Relaxed structures from a DFT study of these cases:
- a Ga dangling bond (backed by three N) with added NH2 near the interface of Al2SiO5 on GaN(0001)
- a Ga dangling bond (backed by three N) near the interface of Al2SiO5 on GaN(0001)

They can include metastable forms and reference structures, such as a clean host or a free molecule. Learned potentials proposed many of the starting structures, and made any amorphous part.

A periodic cell (Al30Ga75H5N76O76Si15), relaxed in r2SCAN:
277
Lattice="11.4785 0 0 -0.4415 11.47 0 0.5053 -0.5656 23.5528" pbc="T T T"
N 3.579 0.927 0.026
N 7.23 8.608 0.043
N 0.989 10.136 0.042
N 0.457 1.67 0.06
N 2.685 3.966 0.074
N 8.06 5.557 0.078
N 10.273 7.849 0.056
N 9.374 10.875 0.076
Ga 8.45 0.725 0.5
Ga 5.377 1.497 0.489
Ga 3.625 7.539 0.521
Ga 10.678 3.014 0.64
Ga 7.557 3.739 0.553
Ga 4.494 4.52 0.574
Ga 1.4 5.297 0.607
Ga 9.869 6.004 0.594
Ga 6.683 6.83 0.619
Ga 0.577 8.33 0.648
Ga 5.839 9.835 0.555
Ga 2.813 10.556 0.585
Ga 2.235 2.196 0.68
Ga 8.93 9.082 0.718
Ga -0.337 11.383 0.713
N 8.464 0.689 2.482
N 5.39 1.448 2.474
N 7.588 3.743 2.518
N 4.501 4.501 2.547
N 3.609 7.564 2.525
N 5.84 9.883 2.524
N 2.286 2.195 2.607
N 10.682 2.983 2.589
N 1.418 5.296 2.567
N 9.819 6.04 2.559
N 6.714 6.812 2.578
N 0.555 8.333 2.584
N 8.94 9.102 2.636
N 2.753 10.62 2.551
N -0.352 11.381 2.632
Ga 6.707 0.189 3.166
Ga 3.638 0.927 3.189
Ga 0.522 1.704 3.242
Ga 8.903 2.47 3.169
Ga 5.823 3.231 3.159
Ga 2.741 4.001 3.185
Ga 11.137 4.771 3.205
Ga 8.038 5.529 3.174
Ga 4.937 6.291 3.165
Ga 1.878 7.061 3.221
Ga 10.267 7.816 3.223
Ga 7.148 8.595 3.197
Ga 4.074 9.34 3.17
Ga 0.999 10.116 3.227
Ga 9.344 10.9 3.22
N 6.715 0.184 5.132
N 8.919 2.466 5.129
N 5.826 3.231 5.121
N 2.738 3.991 5.149
N 8.04 5.526 5.135
N 4.941 6.292 5.129
N 4.069 9.351 5.138
N 3.627 0.934 5.151
N 0.535 1.699 5.191
N 11.141 4.761 5.154
N 1.866 7.063 5.171
N 10.262 7.83 5.174
N 7.151 8.595 5.152
N 0.985 10.124 5.177
N 9.359 10.894 5.167
Ga 11.569 -0.086 5.819
Ga 8.478 0.693 5.791
Ga 5.386 1.456 5.775
Ga 2.308 2.212 5.806
Ga 10.683 2.98 5.781
Ga 7.591 3.738 5.759
Ga 4.504 4.511 5.766
Ga 1.429 5.274 5.789
Ga 9.811 6.035 5.765
Ga 6.702 6.803 5.762
Ga 3.639 7.568 5.792
Ga 0.553 8.343 5.814
Ga 8.917 9.103 5.785
Ga 5.826 9.867 5.785
Ga 2.753 10.62 5.808
N 8.495 0.692 7.746
N 5.377 1.46 7.727
N 10.693 2.979 7.734
N 7.594 3.732 7.715
N 4.499 4.512 7.723
N 1.435 5.279 7.74
N 9.823 6.031 7.709
N 6.699 6.801 7.719
N 3.641 7.564 7.743
N 8.921 9.102 7.742
N 5.826 9.867 7.743
N 11.562 -0.09 7.786
N 2.303 2.206 7.782
N 0.564 8.36 7.769
N 2.748 10.615 7.774
Ga 6.714 0.194 8.342
Ga 11.152 4.76 8.35
Ga 8.041 5.532 8.3
Ga 10.263 7.821 8.329
Ga 3.635 0.919 8.408
Ga 0.519 1.7 8.391
Ga 8.933 2.481 8.373
Ga 5.816 3.247 8.358
Ga 2.749 4.009 8.394
Ga 4.94 6.279 8.399
Ga 1.883 7.063 8.387
Ga 7.152 8.58 8.367
Ga 4.069 9.33 8.421
Ga 9.35 10.873 8.418
Ga 0.988 10.146 8.453
N 8.056 5.541 10.229
N 6.712 0.221 10.269
N 8.949 2.499 10.338
N 5.808 3.259 10.308
N 11.173 4.756 10.303
N 1.883 7.071 10.331
N 10.282 7.805 10.254
N 7.153 8.566 10.322
N 3.631 0.904 10.385
N 0.501 1.696 10.356
N 2.737 4.012 10.369
N 4.931 6.253 10.365
N 4.077 9.299 10.374
N 9.316 10.87 10.418
N 0.979 10.185 10.459
Ga 9.819 6.02 10.826
Ga 5.397 1.459 10.921
Ga 2.285 2.207 10.883
Ga 7.589 3.791 10.858
Ga 6.704 6.766 10.898
Ga 0.552 8.345 10.893
Ga 5.846 9.881 10.91
Ga 8.434 0.724 10.962
Ga 10.704 3.01 10.986
Ga 1.43 5.314 10.972
Ga 8.93 9.043 10.962
Ga 11.499 -0.055 11.064
Ga 4.497 4.498 11.057
Ga 3.633 7.529 11.103
Ga 2.809 10.575 11.118
O 6.068 10.315 12.62
O 2.236 2.079 12.742
O 7.506 3.829 12.711
O 9.766 5.603 12.674
O 6.885 6.444 12.702
H 8.348 7.686 12.692
H 9.95 7.776 12.688
O 0.506 8.296 12.708
N 9.12 8.353 12.741
O 8.339 1.126 12.82
O 5.438 1.767 12.787
O 11.088 0.386 12.921
O 11.129 3.157 12.884
O 4.183 4.129 12.932
O 1.197 5.466 12.878
O 3.551 7.081 12.87
O 3.237 10.282 12.89
Al 7.073 2.248 13.408
Al 0.63 1.78 13.536
Al 11.135 4.832 13.5
Al 3.854 2.144 13.606
Al 8.185 5.351 13.562
Al 9.495 0.278 13.902
Al 2.308 6.474 13.875
Si 6.509 10.092 14.123
O 8.185 10.205 14.097
Si 0.585 8.698 14.238
Al 6.387 7.002 14.359
Si 2.817 10.693 14.384
Si 4.364 4.636 14.486
O 1.249 10.15 14.47
O 3.424 0.79 14.595
O 6.042 8.638 14.636
O 8.119 6.891 14.739
Al 8.904 8.55 14.746
O 5.627 5.511 14.847
O 8.877 4.367 14.855
O 1.458 7.532 15.012
O 10.684 8.306 15.014
O 6.427 -0.268 15.138
O 7.073 2.412 15.074
O 4.129 3.132 15.14
O 3.044 5.394 15.139
O 0.844 1.749 15.205
O 11.216 5.321 15.244
O 9.764 0.888 15.459
O 3.519 10.219 15.851
Si 9.818 4.792 16.035
Al 11.487 6.952 16.322
O 8.618 9.197 16.341
Al 5.614 -0.379 16.648
Al 1.074 0.856 16.607
Si 6.683 2.441 16.582
Al 3.654 2.411 16.81
O 5.323 1.52 16.873
O 10.161 3.444 16.926
O 9.676 6.155 16.934
O 0.736 10.602 16.924
Al 9.522 1.422 17.032
Al 2.764 5.076 17.001
O 1.791 3.523 17.051
O 6.634 3.9 17.216
O 2.712 0.984 17.311
O 1.412 6.226 17.32
Al 2.663 10.639 17.405
O 7.795 1.619 17.52
O 11.216 8.135 17.617
O 4.043 3.923 17.735
O 3.842 6.634 17.715
O 6.667 6.781 17.714
O 6.543 10.149 17.717
Al 0.258 3.291 17.793
Si 8.159 9.698 17.751
O 11.319 1.433 17.915
Si 0.4 9.475 18.069
O 9.398 -0.282 18.172
Al 8.408 6.749 18.182
O 4.228 10.813 18.209
O 2.042 9.113 18.256
Al 2.309 7.342 18.41
Si 5.287 6.916 18.525
Al 5.593 4.112 18.59
O 8.424 8.458 18.773
O 8.809 5.318 19.244
Al 5.473 10.074 19.2
Al 10.721 0.186 19.262
O 11.332 4.11 19.287
O 4.985 8.325 19.286
O 11.261 10.272 19.292
Al 7.538 1.732 19.379
O 9.164 2.548 19.428
O 6.2 2.825 19.628
O 5.373 5.601 19.553
Si 9.726 4.103 19.681
O 7.119 0.073 19.946
O 2.047 6.953 20.026
O 10.658 0.92 20.923
O 5.348 10.042 21.073
O 1.762 -0.359 21.327
O 7.652 1.972 21.336
O 1.408 2.561 21.287
O 10.048 3.831 21.317
O 2.317 4.726 21.284
O 9.379 7.304 21.289
O 6.346 7.498 21.349
O 8.04 9.852 21.343
O 4.6 2.616 21.403
O 2.917 9.037 21.356
Si 6.229 2.938 21.507
Al 0.436 4.232 21.496
O 6.689 4.481 21.493
Al 5.657 5.878 21.498
O 0.271 6.03 21.462
Si 2.406 6.356 21.473
O 4.039 6.685 21.489
Al 4.603 8.444 21.501
O 0.226 8.655 21.452
Si 6.758 10.805 21.472
Al 9.415 2.147 21.566
Al 7.923 8.136 21.695
Al 0.821 0.993 21.757
Al 3.036 3.207 21.779
Si 10.864 7.321 21.849
Si 1.516 9.595 21.818
H 4.032 0.36 22.558
H 8.527 4.996 22.61
H 9.881 10.232 22.609
N 7.175 -0.338 23.249
N 9.45 1.936 23.448
N 6.304 2.695 23.413
N 2.304 6.523 23.357
N 11.679 4.169 23.481
N 5.463 5.718 23.522
N 4.623 8.742 23.482

A periodic cell (Al30Ga75H5N76O76Si15), relaxed in r2SCAN:
277
Lattice="11.4785 0 0 -0.4415 11.47 0 0.5053 -0.5656 23.5528" pbc="T T T"
N 3.594 0.929 0.029
N 7.242 8.61 0.036
N 1 10.139 0.036
N 0.478 1.668 0.062
N 2.704 3.967 0.085
N 8.082 5.556 0.076
N 10.288 7.85 0.063
N 9.386 10.877 0.074
Ga 8.462 0.729 0.502
Ga 5.39 1.499 0.503
Ga 3.644 7.533 0.54
Ga 7.578 3.737 0.552
Ga 4.515 4.518 0.586
Ga 1.425 5.298 0.63
Ga 9.883 6.007 0.61
Ga 6.702 6.831 0.621
Ga 5.852 9.835 0.562
Ga 2.825 10.559 0.587
Ga 2.252 2.198 0.694
Ga 10.693 3.007 0.65
Ga 0.593 8.334 0.654
Ga 8.94 9.086 0.717
Ga -0.325 11.384 0.715
N 8.476 0.701 2.481
N 5.403 1.458 2.482
N 7.603 3.749 2.517
N 3.625 7.568 2.53
N 5.853 9.891 2.525
N 2.767 10.63 2.547
N 2.299 2.203 2.617
N 10.695 2.989 2.593
N 4.516 4.507 2.555
N 1.435 5.302 2.578
N 9.833 6.047 2.566
N 6.728 6.819 2.575
N 0.572 8.342 2.585
N 8.952 9.111 2.633
N -0.339 11.392 2.63
Ga 6.721 0.198 3.168
Ga 3.652 0.937 3.197
Ga 8.917 2.482 3.179
Ga 5.84 3.241 3.17
Ga 2.758 4.008 3.202
Ga 11.151 4.776 3.212
Ga 8.051 5.535 3.177
Ga 4.954 6.297 3.173
Ga 1.895 7.067 3.227
Ga 10.281 7.826 3.223
Ga 7.16 8.601 3.199
Ga 4.086 9.349 3.172
Ga 1.013 10.13 3.223
Ga 9.356 10.911 3.218
Ga 0.534 1.714 3.252
N 6.727 0.202 5.129
N 8.931 2.487 5.137
N 5.841 3.25 5.13
N 8.051 5.539 5.13
N 4.955 6.303 5.131
N 7.158 8.606 5.149
N 4.078 9.365 5.134
N 3.64 0.953 5.155
N 0.543 1.72 5.197
N 2.749 4.008 5.161
N 11.154 4.774 5.154
N 1.885 7.07 5.168
N 10.277 7.846 5.168
N 1 10.149 5.165
N 9.37 10.914 5.161
Ga 11.582 -0.068 5.815
Ga 8.488 0.713 5.79
Ga 5.401 1.475 5.781
Ga 2.318 2.229 5.815
Ga 10.694 3.003 5.803
Ga 7.605 3.76 5.779
Ga 4.515 4.528 5.782
Ga 1.433 5.287 5.806
Ga 9.821 6.045 5.761
Ga 6.716 6.809 5.767
Ga 3.655 7.581 5.794
Ga 0.58 8.363 5.79
Ga 8.926 9.12 5.771
Ga 5.834 9.885 5.779
Ga 2.767 10.638 5.808
N 8.501 0.719 7.741
N 5.392 1.488 7.731
N 7.607 3.764 7.736
N 4.503 4.535 7.739
N 9.826 6.051 7.691
N 6.708 6.806 7.718
N 3.661 7.581 7.741
N 0.61 8.391 7.725
N 8.925 9.123 7.721
N 5.828 9.894 7.731
N 11.575 -0.064 7.779
N 2.309 2.23 7.785
N 10.701 3.016 7.756
N 1.428 5.298 7.756
N 2.764 10.643 7.769
Ga 6.723 0.216 8.343
Ga 8.067 5.565 8.342
Ga 10.306 7.841 8.257
Ga 7.144 8.591 8.332
Ga 3.647 0.948 8.404
Ga 0.524 1.729 8.398
Ga 8.941 2.504 8.386
Ga 5.828 3.276 8.372
Ga 2.749 4.032 8.406
Ga 11.136 4.81 8.409
Ga 4.952 6.302 8.42
Ga 1.901 7.082 8.381
Ga 4.075 9.348 8.419
Ga 1.004 10.168 8.438
Ga 9.359 10.898 8.388
N 10.38 7.875 10.13
N 6.718 0.243 10.273
N 5.817 3.291 10.323
N 8.072 5.582 10.272
N 1.911 7.084 10.319
N 7.122 8.579 10.272
N 3.643 0.943 10.374
N 0.496 1.73 10.363
N 8.951 2.513 10.352
N 2.731 4.035 10.382
N 11.12 4.845 10.362
N 4.934 6.281 10.391
N 4.075 9.32 10.373
N 1.005 10.224 10.447
N 9.321 10.894 10.385
Ga 8.935 9.041 10.79
Ga 5.406 1.489 10.922
Ga 2.286 2.228 10.888
Ga 7.607 3.819 10.873
Ga 6.713 6.787 10.934
Ga 0.592 8.377 10.857
Ga 5.847 9.9 10.888
Ga 11.504 -0.041 11.033
Ga 8.448 0.735 10.96
Ga 10.699 3.068 10.989
Ga 1.407 5.342 10.964
Ga 9.761 6.234 11.014
Ga 4.495 4.522 11.064
Ga 3.631 7.551 11.127
Ga 2.827 10.619 11.1
N 9.085 7.942 12.278
O 6.038 10.284 12.617
O 2.253 2.041 12.75
O 7.532 3.762 12.728
O 6.812 6.349 12.744
O 0.683 8.237 12.682
O 8.356 1.029 12.845
O 5.446 1.758 12.798
O 9.766 5.447 12.772
H 9.919 8.052 12.839
O 11.104 0.308 12.914
O 11.144 3.09 12.898
O 4.177 4.141 12.944
O 1.2 5.432 12.891
O 3.509 7.125 12.912
H 8.293 7.807 12.88
O 3.306 10.407 12.87
Al 7.098 2.183 13.417
Al 0.638 1.712 13.518
Al 11.179 4.75 13.516
Al 3.867 2.161 13.612
Al 8.159 5.304 13.558
Al 9.517 0.131 13.895
Al 2.22 6.525 13.87
O 8.18 10.005 14.009
Si 6.477 10.021 14.105
Si 0.537 8.763 14.18
Al 6.354 6.982 14.368
Si 2.88 10.729 14.376
Si 4.32 4.672 14.492
O 1.353 10.122 14.451
O 5.945 8.603 14.647
O 3.448 0.827 14.657
O 8.115 7 14.72
O 10.514 8.781 14.661
O 5.576 5.529 14.918
O 8.65 4.432 15
O 1.183 7.467 15.032
Al 8.834 8.596 14.98
O 7.09 2.335 15.086
O 2.987 5.426 15.142
O 6.515 -0.338 15.175
O 0.793 1.692 15.195
O 4.112 3.163 15.153
O 11.164 5.196 15.285
O 9.726 0.709 15.479
O 3.573 10.225 15.843
Si 9.736 4.726 16.071
Al 0.09 6.728 16.425
O 8.622 9.278 16.497
Al 1.074 0.81 16.59
Si 6.68 2.404 16.586
Al 5.186 11.05 16.658
Al 3.658 2.352 16.78
O 5.323 1.473 16.863
O 10.104 3.332 16.884
O 0.763 10.559 16.872
Al 9.505 1.363 17.015
O 1.766 3.484 16.999
Al 2.781 5.005 17.008
O 9.701 6.091 16.991
O 6.599 3.861 17.22
O 2.699 0.949 17.316
O 1.466 6.162 17.408
O 11.171 8.12 17.409
Al 2.66 10.605 17.382
O 7.791 1.592 17.537
Al 11.712 3.223 17.734
O 3.891 6.582 17.703
O 6.709 6.776 17.742
O 4.015 3.848 17.767
O 6.524 10.119 17.8
O 11.317 1.368 17.899
Si 8.135 9.709 17.914
Si 0.391 9.405 17.968
O 2.026 9.036 18.188
O 4.201 10.779 18.216
O 9.349 -0.278 18.307
Al 8.427 6.722 18.257
Al 2.407 7.308 18.444
Si 5.317 6.885 18.536
Al 5.573 4.064 18.605
O 8.429 8.427 18.876
O 11.313 4.104 19.178
Al 5.418 10.054 19.24
O 11.242 10.175 19.206
Al 10.762 0.138 19.279
O 8.81 5.293 19.294
O 4.953 8.289 19.286
Al 7.551 1.708 19.395
O 9.172 2.531 19.462
O 6.216 2.804 19.646
O 5.386 5.567 19.556
Si 9.756 4.08 19.681
O 7.064 0.077 19.978
O 2.067 6.947 20.048
O 10.694 0.893 20.922
O 5.347 10.01 21.096
O 1.752 -0.376 21.293
O 1.426 2.563 21.303
O 10.123 3.807 21.306
O 2.331 4.721 21.308
O 9.393 7.295 21.3
O 6.36 7.484 21.341
O 8.039 9.859 21.34
O 7.673 1.959 21.354
O 4.618 2.609 21.414
O 0.235 8.645 21.449
O 2.928 9.028 21.358
Si 6.251 2.925 21.52
O 6.71 4.468 21.502
Al 5.678 5.862 21.512
O 0.283 6.019 21.471
Si 2.425 6.349 21.496
O 4.058 6.667 21.5
Al 4.609 8.421 21.533
Si 6.749 10.801 21.487
Al 9.443 2.132 21.551
Al 0.466 4.228 21.572
Al 7.934 8.137 21.684
Al 0.846 0.988 21.764
Al 3.058 3.202 21.793
Si 1.524 9.588 21.813
Si 10.878 7.313 21.859
H 4.052 0.371 22.561
H 8.549 5.001 22.608
H 9.894 10.238 22.608
N 7.18 -0.342 23.258
N 9.473 1.934 23.44
N 6.321 2.692 23.421
N 2.32 6.523 23.368
N 11.7 4.17 23.513
N 5.481 5.715 23.528
N 4.634 8.735 23.494

A periodic cell (Al30Ga75H5N76O76Si15, charge +2), relaxed in HSE06:
277
Lattice="11.4785 0 0 -0.4415 11.47 0 0.5053 -0.5656 23.5528" pbc="T T T"
N 3.564 0.926 0.043
N 0.449 1.667 0.087
N 2.678 3.969 0.098
N 8.052 5.553 0.101
N 10.264 7.849 0.08
N 7.217 8.6 0.078
N 0.971 10.139 0.058
N 9.358 10.869 0.1
Ga 8.437 0.723 0.503
Ga 5.364 1.49 0.492
Ga 3.613 7.533 0.542
Ga 7.553 3.732 0.555
Ga 4.489 4.515 0.58
Ga 1.4 5.305 0.633
Ga 9.855 6.008 0.622
Ga 6.672 6.821 0.644
Ga 5.83 9.835 0.575
Ga 2.789 10.561 0.606
Ga 2.224 2.199 0.697
Ga 10.666 3.013 0.655
Ga 0.567 8.332 0.667
Ga 8.919 9.08 0.744
Ga -0.356 11.381 0.733
N 8.441 0.687 2.492
N 5.367 1.444 2.481
N 7.571 3.741 2.529
N 3.583 7.561 2.546
N 5.817 9.88 2.545
N 2.263 2.193 2.624
N 10.661 2.984 2.607
N 4.483 4.497 2.555
N 1.397 5.298 2.595
N 9.798 6.044 2.588
N 6.695 6.809 2.605
N 0.528 8.333 2.608
N 2.721 10.617 2.573
N 8.918 9.099 2.665
N -0.378 11.377 2.656
Ga 6.684 0.189 3.167
Ga 3.614 0.926 3.191
Ga 0.499 1.701 3.248
Ga 8.881 2.466 3.171
Ga 5.803 3.227 3.154
Ga 2.722 3.998 3.185
Ga 11.112 4.771 3.219
Ga 8.021 5.525 3.187
Ga 4.913 6.286 3.164
Ga 1.85 7.065 3.239
Ga 10.244 7.816 3.246
Ga 7.125 8.595 3.212
Ga 4.047 9.339 3.172
Ga 0.968 10.112 3.248
Ga 9.317 10.899 3.234
N 6.68 0.186 5.139
N 8.886 2.461 5.137
N 5.798 3.23 5.122
N 4.908 6.288 5.13
N 4.028 9.351 5.146
N 3.592 0.929 5.158
N 0.499 1.69 5.204
N 2.708 3.986 5.151
N 11.101 4.765 5.181
N 8.022 5.528 5.161
N 1.821 7.069 5.201
N 10.226 7.833 5.213
N 7.118 8.598 5.18
N 0.938 10.111 5.214
N 9.32 10.891 5.194
Ga 7.56 3.736 5.748
Ga 6.668 6.796 5.748
Ga 11.527 -0.09 5.833
Ga 8.437 0.694 5.79
Ga 5.35 1.458 5.763
Ga 2.272 2.208 5.796
Ga 10.648 2.973 5.771
Ga 4.473 4.507 5.752
Ga 1.4 5.265 5.776
Ga 9.785 6.044 5.796
Ga 3.607 7.565 5.775
Ga 8.883 9.104 5.8
Ga 5.78 9.875 5.772
Ga 2.71 10.62 5.803
Ga 0.506 8.337 5.855
N 5.329 1.467 7.721
N 10.653 2.97 7.731
N 7.559 3.737 7.712
N 4.463 4.508 7.714
N 1.406 5.259 7.729
N 6.661 6.791 7.708
N 3.602 7.554 7.729
N 5.756 9.88 7.742
N 11.501 -0.102 7.821
N 8.437 0.698 7.759
N 2.257 2.197 7.777
N 9.803 6.062 7.79
N 8.869 9.107 7.797
N 2.682 10.614 7.779
N 0.489 8.342 7.868
Ga 6.654 0.207 8.325
Ga 5.78 3.251 8.335
Ga 11.136 4.738 8.325
Ga 8.002 5.53 8.284
Ga 7.076 8.577 8.312
Ga 3.591 0.92 8.386
Ga 0.48 1.694 8.38
Ga 8.893 2.49 8.352
Ga 2.721 3.991 8.372
Ga 4.904 6.271 8.375
Ga 1.858 7.027 8.36
Ga 10.179 7.858 8.409
Ga 3.991 9.321 8.38
Ga 9.279 10.889 8.434
Ga 0.936 10.148 8.473
N 8.045 5.546 10.218
N 6.952 8.564 10.234
N 6.634 0.235 10.275
N 8.914 2.547 10.327
N 5.781 3.269 10.292
N 2.722 3.979 10.35
N 11.193 4.682 10.281
N 4.924 6.233 10.346
N 1.912 6.987 10.29
N 3.595 0.907 10.367
N 0.469 1.66 10.354
N 3.926 9.277 10.358
N 0.921 10.167 10.507
N 9.198 10.944 10.45
N 10.346 7.713 10.614
Ga 7.54 3.808 10.844
Ga 9.826 5.849 10.806
Ga 5.628 9.911 10.797
Ga 8.354 0.835 10.95
Ga 5.341 1.498 10.914
Ga 2.252 2.192 10.87
Ga 6.685 6.76 10.865
Ga 0.714 8.295 10.917
Ga 10.689 2.965 10.984
Ga 4.465 4.493 11.028
Ga 1.429 5.26 10.961
Ga 11.434 -0.067 11.06
Ga 3.628 7.473 11.097
Ga 2.752 10.617 11.125
Ga 8.231 9.502 11.221
N 9.622 8.288 11.766
H 9.267 7.527 12.356
H 10.269 8.728 12.43
O 6.618 10.043 12.364
O 2.257 2.088 12.733
O 7.556 3.816 12.701
O 9.799 5.619 12.681
O 6.981 6.463 12.654
O 1.067 8.183 12.709
O 8.347 1.069 12.843
O 5.478 1.794 12.782
O 3.521 10.486 12.834
O 11.118 0.38 12.915
O 11.116 3.142 12.883
O 4.192 4.144 12.912
O 1.2 5.43 12.861
O 3.608 7.028 12.869
Al 7.115 2.245 13.429
Al 0.659 1.783 13.524
Al 11.161 4.809 13.508
Al 8.211 5.353 13.505
Al 3.891 2.25 13.582
Al 2.243 6.555 13.807
Al 9.569 0.246 13.906
O 8.372 10.025 13.934
Si 6.67 10.021 14.006
Si 0.715 8.783 14.158
Al 6.463 7.052 14.268
O 10.624 8.828 14.341
Si 3.016 10.799 14.337
Si 4.374 4.74 14.446
O 1.502 10.16 14.379
O 6.004 8.663 14.501
O 3.513 0.896 14.613
O 8.238 7.094 14.6
O 5.673 5.588 14.77
O 8.813 4.5 14.902
Al 9.024 8.624 14.943
O 6.601 -0.311 14.986
O 1.269 7.498 15.043
O 7.224 2.414 15.086
O 4.21 3.226 15.119
O 3.045 5.466 15.106
O 0.837 1.732 15.185
O 11.23 5.271 15.262
O 9.745 0.795 15.482
O 3.707 10.289 15.78
Si 9.818 4.781 16.062
Al 0.186 6.758 16.423
O 8.75 9.387 16.398
Al 1.2 0.949 16.618
Si 6.8 2.444 16.585
Al 5.322 11.057 16.563
Al 3.853 2.355 16.723
O 5.464 1.469 16.771
O 0.901 10.672 16.829
O 10.15 3.412 16.907
O 1.735 3.557 17.024
Al 2.81 5.011 17.003
O 9.755 6.146 16.972
Al 9.584 1.369 17.054
O 6.65 3.886 17.225
O 11.243 8.248 17.218
O 2.841 1.026 17.286
Al 2.775 10.664 17.331
O 1.522 6.206 17.42
O 7.872 1.626 17.553
O 4.068 3.846 17.718
O 3.939 6.572 17.683
O 6.764 6.771 17.706
O 6.624 10.154 17.699
Al 0.246 3.292 17.804
Si 8.236 9.746 17.834
O 11.378 1.423 17.912
Si 0.495 9.476 17.874
O 2.111 9.068 18.105
O 4.324 10.808 18.135
Al 8.467 6.732 18.243
O 9.439 -0.251 18.268
Al 2.489 7.344 18.445
Si 5.372 6.889 18.498
Al 5.605 4.078 18.605
O 8.514 8.454 18.764
O 11.333 10.201 19.129
O 5.024 8.313 19.19
Al 5.505 10.06 19.182
Al 10.835 0.146 19.281
O 11.325 4.126 19.269
O 8.838 5.316 19.28
Al 7.563 1.716 19.418
O 9.178 2.556 19.5
O 5.421 5.59 19.536
O 6.208 2.794 19.637
Si 9.752 4.103 19.723
O 7.125 0.047 19.955
O 2.074 6.982 20.034
O 10.697 0.9 20.918
O 5.347 10.008 21.054
O 1.725 -0.368 21.319
O 1.411 2.575 21.331
O 10.091 3.834 21.346
O 2.315 4.737 21.31
O 9.376 7.294 21.321
O 7.649 1.955 21.354
O 4.599 2.631 21.413
O 6.334 7.499 21.366
O 2.908 9.044 21.388
O 8.029 9.825 21.36
Si 6.229 2.929 21.525
O 6.676 4.474 21.505
Al 5.651 5.877 21.519
O 0.309 6.055 21.49
Si 2.389 6.369 21.489
O 4.034 6.688 21.5
O 0.204 8.666 21.468
Si 6.748 10.777 21.48
Al 9.429 2.14 21.551
Al 0.453 4.244 21.572
Al 4.589 8.447 21.577
Al 7.914 8.118 21.741
Al 0.831 1.002 21.789
Al 3.041 3.22 21.802
Si 1.499 9.597 21.835
Si 10.862 7.327 21.877
H 4.011 0.357 22.577
H 8.519 5 22.636
H 9.87 10.219 22.636
N 7.159 -0.352 23.254
N 9.448 1.929 23.446
N 6.299 2.688 23.425
N 2.301 6.53 23.38
N 11.675 4.179 23.526
N 5.455 5.718 23.543
N 4.609 8.745 23.521
